First-principles data

We ran PBE on ZnMg5O6 (Cmmm, No. 65) and found that its calculated band gap E_g is 2.86 eV.